First-principles data

| Crystal | Symmetry | Theory | Maximum on-site magnetic moment [Bohr magnetons] | Saturation magnetisation μ_0M_s [T] | Energy of the lowest non-ferromagnetic order relative to the ferromagnetic state [meV per magnetic atom] |
|---|---|---|---|---|---|
| ZnMnCrO4 | C2/c | r2SCAN meta-GGA | 3.24 | 0.00 | -52 |
| MnTi2O5 | Cmcm | DFT (PBE) | 3.81 | 0.00 | -38 |